Calculated properties

formula  symmetry  case  method  remark  result
bilayer of WSiGeN4 (N-Ge-N-W-N-Si-N from the bottom) on WSi2N4 midway between AbBcBbA BaAcAaB and AbBcBbA CbBaBbC stacking  -  sites labeled bottom to top, uppercase for anions and lowercase for cations, strained to the same lattice parameter  HSE06-D3(BJ) on r²SCAN+rVV10 geometries  not checked against measurements  potential step ΔV (upper minus lower vacuum) 572.3 mV
α-quartz SiO2(10-10) with a vicinal OH density of 7.6 per nm²  -  band of the antisymmetric C-H stretch of CH3 bonded to Si (6 modes per cell) at the reacting site after the step O-H* + SiMe3(NMe2) → O-SiMe3* + HNMe2, in-plane cell area of 1.3 nm²  HSE06-D3(BJ)  the product may have lower forms  average length of the bonds undergoing the stretching vibration 1.093 Å
hydrogen interstitial defect in a-In-Zn-O, In/Zn = 2/1  -  number of atoms: 168, sample index: 4  DD-PBE0  a learned potential made the glass; the activation energy is too high, to judge by measurements  percolation barrier for migration, referenced to the deepest site, charge +1 1.23 eV
adsorbed antimony cluster of 2 atoms on single-layer MoSe2  -  no chemical reaction with the support  GGA-PBEsol  the same calculation in r2SCAN+rVV10 missed its lab check  relative energy of the upright or heaped isomer with respect to the flat-lying isomer 0.05 eV
free-standing (011) slab of polar orthorhombic (Pca21) HfO2 with 8 cation layers  -  polar c axis, -1.5% in-plane biaxial strain, 1 OH⁻ on the P+ face and 1 H⁺ on the P− face per 36 Å²  r²SCAN+rVV10  not checked against measurements; the bare film is only metastable; sensitive to the arrangement of H  IE shift vs. bare film (from bulk Ev, avg. of both faces) 0.10 eV
wurtzite GaN  P63mc, No. 186  defect pair of Ga-site B and a Be interstitial, net charge 0, C1 with pseudo-Cs symmetry  HSE06 at r²SCAN's lattice  -  minimum B-N bond distance at the defect site 1.431 Å; average distance between the defect Be atom and 2 neighboring N atoms 1.650 Å
amorphous In-Zn-O with In:Zn = 1:5  -  O atom (bonded to 3 In and 1 Zn; to 2 In and 1 Zn without the defect; 2.93 Å from the defect) at interstitial H (charge -1; as a hydroxyl; nearest metals Zn at 2.4 Å, Zn at 2.4 Å, In at 2.6 Å, Zn at 2.7 Å and In at 2.9 Å)  HSE06 on r²SCAN geometries  such values missed their lab check; a learned potential made the glass; it may ionize in a larger cell; metals trap two of the electrons, and in HSE06 such forms are almost never as stable as charge +1  ¹⁷O quadrupole coupling constant (C_Q) 2.95 MHz
SiC  P63mc, No. 186  As substituting for Si at an a-type threading edge dislocation (TED), 4H polytype, b = 1/3⟨11-20⟩, line direction [0001], slip plane (1-100), lowest-energy core found, defect spacing 10.1 Å along the line  r²SCAN  -  shortest bond length of As at the dislocation core in the 0 charge state 1.92 Å; Löwdin atomic charge of As at the dislocation core (defect charge state 0) 0.72 e; Hirshfeld moment on the As atom at the dislocation core (q = 0) 0.03 Bohr magnetons; separation between the most favourable binding site and the centre of the dislocation core in charge state 0 1.1 Å; Voronoi excess volume, before segregation, of its most favourable core site at charge 0 36.3 %